interstitial-type H defect near the boundary of non-crystalline Al2O3 on non-crystalline InGaZnO4, amorphous Al2O3 layer, 5.2 Å away from interface 2, bonded to 1 oxygen when the charge is +1 and to 3 aluminum when it is -1 by r2SCAN meta-GGA (remark: one site in one model; one charge is only metastable; its depth differs with its charge; the same calculation in HSE06 missed its lab check) => ε(+1/-1) − E_VBM, a-InGaZnO4 2.92 eV
ferroelectric Pca2_1 Hf0.5Zr0.5O2(001) film sandwiched between O-terminated RuO2(100) electrodes under short-circuit conditions, 8 cation planes thick, ordered alloy, rutile RuO2 strained to fit the film, abrupt single-domain model, polarization counted from cubic fluorite, polarized from bottom to top, with one O moved from the film's outermost layer into the electrode at the top interface, one per 79 Å², neutral cell by spin-polarized r2SCAN+rVV10 on geometries relaxed without spin (remark: not checked against measurements; an energy is sensitive to spin; the moved atom left the layer that it was put in; the defect is spread over several sites; an unfinished lab check has two electrodes in the wrong order; the film became distorted at an interface) => net energy of relocating that O atom into the electrode 4.79 eV
Ru atom dissolved interstitially in amorphous Y2Si2O7, in the +4 charge state, mean over the most stable site of each cell by r2SCAN meta-GGA (remark: a learned potential made the glass) => net Bader charge of Ru 1.87 e, spin moment of the whole cell (N↑ − N↓) 2 Bohr magnetons
solid Ti(C14H19)Cl3 (C14H19 has SMILES CC1=C(C)C(C)c2c1c(C)[c-](C)c2C), molecular crystal structure, sp. gr. P212121, primitive cell containing 4 f.u. by r2SCAN-D4//rev-vdW-DF2 (remark: the same calculation in rev-vdW-DF2 missed its lab check on differences between like compounds) => vibrationless sublimation energy Δ_subE at 0 K 109.5 kJ/mol, ΔH_sub(298 K) estimated as ΔE_static − 2RT 104.6 kJ/mol, ΔE_disp (D4 part of the static sublimation energy) 66.2 kJ/mol
substitutional Ta at the Al site of the Σ5 (310)[001] symmetric tilt grain boundary in CsCl-type RuAl, solute swapped for an Al atom 2.6 Å from the plane of the boundary, one per 0.84 nm² of boundary area by r2SCAN meta-GGA (remark: not checked against measurements) => E_seg relative to a substitutional site in bulk RuAl (negative if bound) 0.45 eV
(2×1)-reconstructed Si0.5Ge0.5(100) surface with every dimer atom capped by a single H, recoil ejection of GeH from the surface, kick 25° from the outward normal at a random open azimuth to the group GeH as a whole, which has 2 Ge-Ge and 1 Ge-Si bonds to the surface and whose Ge lies 1.45 Å below the highest atom, 1.22 nm² cell at 0 K, one trajectory after a recoil of 8.49 eV by r2SCAN molecular dynamics => backward pull on the GeH unit 12.76 fs into the trajectory 2.92 eV/Å, backward pull on the GeH unit 25.32 fs into the trajectory 3.73 eV/Å, backward pull on the GeH unit 42.85 fs into the trajectory 2.32 eV/Å, backward pull on the GeH unit 62.13 fs into the trajectory 1.83 eV/Å, backward pull on the GeH unit 87.62 fs into the trajectory 1.49 eV/Å, backward pull on the GeH unit 119.79 fs into the trajectory 0.38 eV/Å
hydroxylated alpha-phase Al2O3 (0001) with 15.3 × 10¹⁴ bridging OH groups per cm², C atom (in C2H7OSi; bonded to 3 H and Si; one of 2 alike) of the adsorbed product of the step O-SiMe2(NMe2)* + H2O → O-SiMe2(OH)* + HNMe2 (earlier: SiMe2(NMe2)2 binds at O-H and loses NMe2 as HNMe2), surface concentration Γ = 0.73 nm⁻² by PBEsol ΔSCF on r2SCAN+rVV10 geometries (remark: its lab check passed, but had no case like this; the product may have lower forms) => BE(C 1s) relative to E_vac of the surface prior to adsorption (single-line experimental calibration) 288.48 eV
gas-phase reaction HfEtCl3 → HfEtCl2 + Cl by CCSD(T)//PBE0-D3(BJ) (remark: not checked against measurements) => bond dissociation enthalpy, ΔH_298 525.2 kJ/mol
gaseous Si(OMe)(OEt)⁻, doublet, anion of: ethoxo(methoxo)silicon by ωB97X-D3(BJ) (remark: more diffuse functions might bind the anion more; the ion is at best metastable) => charge on the Si atom from Hirshfeld population analysis (HPA) -0.28 e, sum of Hirshfeld atomic charges over the OCH3 ligand -0.35 e, net Hirshfeld charge on the ethoxide ligand -0.36 e, spin population (Hirshfeld) of the silicon atom 0.78, OCH3 group spin population (Hirshfeld) 0.10, Hirshfeld spin on the OEt group 0.12
2×1-reconstructed Si(001), otherwise H-terminated, reaction AsH2* + H* → AsH* + H2(g) (elimination from an adsorbed fragment; the group's H leaves with the other site's H, and its As atom bonds to that site) at the two atoms of one dimer (Si-AsH2 and Si-H), cell cross-section 2.36 nm² parallel to the surface by HSE06-D3(BJ)//r2SCAN+rVV10 (remark: not checked against measurements; a structure isn't fully relaxed) => activation energy 2.51 eV, reverse reaction barrier relative to the adsorbed product state 1.60 eV
an adatom of Y on free-standing monolayer 2H-MoTe2 by HSE06 hybrid DFT (remark: the defect holds the carrier little better than the perfect sheet does; a charge is only barely stable; such values missed their lab check) => (−/0) charge transition level above the VBM 1.47 eV, (−/0) charge transition level below the CBM 0.10 eV, vacuum-referenced (0/-1) charge transition level -3.74 eV
Rh(chd) adsorbed on Rh(211), chd: 1,3-cyclohexadiene by r2SCAN+rVV10//rev-vdW-DF2 (remark: the same calculation in rev-vdW-DF2 missed its lab check; the slab's lower magnetic state isn't used) => E_f [reference phases: Rh(s), CH4(g), H2(g)] 4.51 eV
TiI4 adsorbed on Si-terminated C54-TiSi2(111) precovered with 8.8 Si per nm², 1.36 nm² cell by r2SCAN+rVV10//rev-vdW-DF2 (remark: the same calculation in rev-vdW-DF2 missed its lab check on clean surfaces) => ΔE_ads (negative for stable adsorption) -0.92 eV
pristine ruthenium (0001) substrate, Br atom (bonded to 3 Ru of the surface) of adsorbed atomic Br, surface concentration Γ = 0.99 nm⁻² by PBEsol ΔSCF on r2SCAN+rVV10 geometries => Br 3d5/2 XPS peak position on a Fermi-referenced binding-energy scale calibrated with one measured line 69.40 eV
amorphous InGaZnO4 with no terminating surface groups, reaction MoO2Cl2 → MoO2Cl* + Cl* (dissociative adsorption), calculated in a cell of 1.16 square nanometers by r2SCAN+rVV10 (remark: one patch of a glass that a learned potential made) => zero-point energy correction to the activation barrier from the adsorbed state -0.02 eV, ZPE(TS) − ZPE(separated reactants) 0.01 eV, ZPE correction to the pre-reaction adsorption energy 0.03 eV, zero-point correction to the reaction energy (from the separated reactants to the product) 0.02 eV
threefold-coordinated N with a dangling bond (bonded to three Ga) near SiO2/GaN interfaces on polar GaN faces, 0.8 Å into the GaN from interface 2, the N face, (000-1), of GaN against SiO2, total charge 0, reaction: N• + H2 → N-H + H by HISS (remark: one path at one site in one model; the reactants have a lower arrangement; not checked against measurements) => ETS − EIS 0.13 eV, ΔE = E_final − E_initial -0.72 eV
gaseous Al(OSiH3)(CH3)2 by ωB97X-D3(BJ) => permanent electric dipole moment (μ) 1.36 D
isolated neutral Br–Rh atom pair, unrestricted formalism, lowest electronic state obtained by scalar-relativistic Hartree-Fock (remark: the basis may hold a barely bound electron too tightly; unlike r2SCAN's) => number of unpaired electrons (nα − nβ) at r = 0.35 Å 2, number of unpaired electrons (nα − nβ) at r = 0.4 Å 0.00
an isolated pair of neutral Cd and Cs atoms, lowest electronic state found, relative to the separate atoms by scalar-relativistic PBE0 (remark: not checked against measurements) => pair potential V(r) at r = 3.75 Å -0.041 eV
gaseous TeCl(OMe), name: chloro(methoxo)tellurium by ωB97M-V//ωB97X-D3(BJ) => cation relaxation energy (E_relaxed − E_neutral geometry) -0.24 eV, anion relaxation energy (E_relaxed − E_neutral geometry) -1.39 eV
dissociation step *CH2NH2 → *CH2 + *NH2 on the (100) facet of HfN terminated by both Hf and N by r2SCAN+rVV10//rev-vdW-DF2 (remark: not checked against measurements; the program warned about an electronic state) => surface reaction energy ΔE, each adsorbate in its own cell -0.47 eV
Al0.83Sc0.17N (wurtzite, compensated vacancies, cation sites 4.17% vacant, N sites 4.17% vacant), fully relaxed, single Al38Sc8N46 SQS by r2SCAN+rVV10 => mean Al charge state from Bader partitioning, positive for electron loss 2.49 e, mean Sc charge state from Bader partitioning, positive for electron loss 1.88 e, mean N charge state from Bader partitioning, positive for electron loss -2.38 e
monoclinic ZrO2(-111), hydroxylated (4.5 bridging OH per nm²), reaction Ru(tmm)(CO)3 → RuC7H6O3* (in which its C bonds to the surface's O; Ru(tmm)(CO)3 = tricarbonyl(trimethylenemethane)ruthenium), cell footprint 1.33 nm² by optB88-vdW//r2SCAN+rVV10 (remark: r2SCAN+rVV10 missed its lab check on barriers) => Ea from the adsorbed state 0.80 eV, transition-state energy referenced to the reactants at infinite separation -0.01 eV
cubic iridium (Ir) [Fm-3m], tensile axis ∥ [100], all other σij = 0 by r2SCAN meta-GGA (remark: past the first instability in r2SCAN) => transverse strain ε_[010] under an applied tensile strain of 12.5% -2.8 %, transverse strain ε_[010] under an applied tensile strain of 15% -3.3 %, transverse strain ε_[010] under an applied tensile strain of 17.5% -3.8 %, transverse strain ε_[010] under an applied tensile strain of 20% -4.3 %, transverse strain ε_[010] under an applied tensile strain of 22.5% -4.7 %, transverse strain ε_[010] under an applied tensile strain of 25% -5.1 %